Simulation summary

Task: estimate the r²SCAN+rVV10 result for tricarbonyl(trimethylenemethane)ruthenium adsorbed on a full inhibitor layer of bis(dimethylamino)dimethylsilane (bound by SiMe2(NMe2)2 → SiC6H17N2* + ½ H2; 1.9 per nm²), less one molecule per cell, on pristine Ru(0001) (supercell area of 1.57 nm²) (remark: not checked against measurements).
Answer: adsorption energy for molecular (undissociated) adsorption, negative if favorable -3.38 eV

Task: estimate the optB88-vdW//r²SCAN+rVV10 result for bis(ethylcyclopentadienyl)ruthenium adsorbed on a full inhibitor layer of trimethoxy(propyl)silane (bound by Si(nPr)(OMe)3 → SiC5H13O2* + CH2O* + ½ H2; 2.0 per nm²), less one molecule per cell, on pristine Mo(110) (supercell area of 1.54 nm²) (remark: not checked against measurements).
Answer: adsorption energy for molecular (undissociated) adsorption, negative if favorable -1.78 eV

Task: estimate the rev-vdW-DF2//r²SCAN+rVV10 result for HfCl4 adsorbed on pristine W(110) (supercell area of 1.13 nm²) (remark: this method missed its lab check on desorption).
Answer: adsorption energy for molecular (undissociated) adsorption, negative if favorable -2.74 eV

Task: estimate the ωB97M-V//r²SCAN+rVV10 result for (cyclopentadienyl)tris(dimethylamido)hafnium adsorbed on methylated a-SiO2 (SiOCH model) with 2.8 Si-CH3 and 1.4 OH per nm² (supercell area of 1.45 nm²) (remark: not checked against measurements; one patch of a glass that a learned potential made; the slab may have a lower form).
Answer: adsorption energy for molecular (undissociated) adsorption, negative if favorable -1.04 eV

Task: estimate the rev-vdW-DF2//r²SCAN+rVV10 result for imidazole adsorbed on a-Si3N4 with 4.3 NH2/nm² and 4.3 NH/nm² (supercell area of 1.16 nm²) (remark: not checked against measurements; one patch of a glass that a learned potential made; the slab has a lower form).
Answer: adsorption energy for molecular (undissociated) adsorption, negative if favorable -0.90 eV

Q: What does rev-vdW-DF2//r²SCAN+rVV10 give for bis(cyclopentadienyl)cobalt adsorbed on a full inhibitor layer of aniline (bound by aniline → C6H6N* + ½ H2; 5.4 per nm²) on bare Cu(111) (1.48 nm² cell) (remark: not checked against measurements)?
A: The adsorption energy for molecular (undissociated) adsorption, negative if favorable is -0.61 eV.

Q: What does rev-vdW-DF2//r²SCAN+rVV10 give for MoO2Cl2 adsorbed on a full inhibitor layer of (diethylamino)trimethylsilane (bound by SiMe3(NEt2) + H* → SiC3H9* + C4H11N; 2.7 per nm²), less one molecule per cell, on amorphous Al2O3 surface with an OH density of 7.2 nm⁻² (supercell area of 1.11 nm²) (remark: not checked against measurements; one patch of a glass that a learned potential made; the slab has a lower form)?
A: The adsorption energy for molecular (undissociated) adsorption, negative if favorable is -0.95 eV.

Task: estimate the r²SCAN+rVV10 result for tricarbonyl(2,3-dimethylbutadiene)ruthenium adsorbed on a full inhibitor layer of butanal (bound by butanal → C4H7O* + ½ H2; 5.6 per nm²), less one molecule per cell, on bare TiN(100) (1.78 nm² cell) (remark: not checked against measurements; its electronic state is in doubt).
Answer: adsorption energy for molecular (undissociated) adsorption, negative if favorable -0.63 eV

Q: What does HSE06-D3(BJ)//r²SCAN+rVV10 give for Mo(CO)6 adsorbed on amorphous HfO2 surface with an OH density of 6.7 nm⁻² (supercell area of 1.19 nm²) (remark: not checked against measurements; one patch of a glass that a learned potential made)?
A: The adsorption energy for molecular (undissociated) adsorption, negative if favorable is -0.97 eV.